Simulation summary

Task: estimate the HSE06 result for the neutral Te_Hg defect in ordered HgS₀.₅Te₀.₅ (space group I4̄2d, no. 122) (32 atoms per supercell) (remark: doubtful).
Answer: cell spin magnetic moment 0.000 Bohr magnetons

Task: estimate the PBEsol+DMFT result for FeCo₄Al₅ (space group P4/mmm, no. 123).
Answer: calculated bandgap energy 0.00 eV

Q: What does PBEsol give for the Mo_V defect in VZn₇ (space group Fm3̄m, no. 225) (1 in every 4 substituted)?
A: The energy of substitution is -0.14 eV.

Task: estimate the PBEsol result for a (101̄1)-oriented surface of MoPd₂ (space group R3̄m, no. 166) (slab thickness = 11.9 Å).
Answer: surface formation energy 2.02 J/m^2

Q: What does r2SCAN give for YAg₂Al (space group Fm3̄m, no. 225) (remark: doubtful: the k-mesh, or the interpolation on it, may be too coarse)?
A: The mean density of states in a window of roughly ±0.4 eV centred on EF is 0.439 states/eV per atom.

Q: What does r2SCAN give for the Mn_Ni defect (site 3 of 3) in IrCo₈Ni₃ (space group P3m1, no. 156) (16.7% Mn doping)?
A: The mean density of states in a window of roughly ±0.4 eV centred on EF is 0.810 states/eV per atom, the spin polarization P close to the Fermi level is -58.23 %, the cell spin magnetic moment is 37.49 Bohr magnetons and the highest spin magnetic moment among all atomic sites is 3.536 Bohr magnetons.

Task: estimate the optB88-vdW result for a 2D slab of InAlTe₃ (space group R3m, no. 160) (layer count 2) (remark: doubtful).
Answer: WF 5.37 eV

Task: estimate the r2SCAN result for a (100)-oriented surface of SrAl₂Te₄ (space group I422, no. 97) (slab thickness = 4.1 Å).
Answer: ionization potential (IP) 5.62 eV

Task: estimate the r²SCAN+SOC result for Y₃PdAg₂ (space group P4/mmm, no. 123).
Answer: formation energy -0.53 eV atom⁻¹

Task: estimate the PBEsol result for a (100)-oriented surface of YRhNiB₂C (space group I4̄m2, no. 119) (slab thickness = 3.6 Å).
Answer: WF 4.17 eV

Task: estimate the PBEsol result for the neutral V_Hf defect in Mg₂Hf₂Ti (space group I4/mmm, no. 139) (25-atom supercell, elemental reference states).
Answer: defect formation energy 2.18 eV

Q: What does r²SCAN+rVV10 give for a (112̄0)-oriented surface of AlB2-type BaGa₂ (slab thickness = 17.5 Å)?
A: The surface formation energy is 1.03 J/m^2.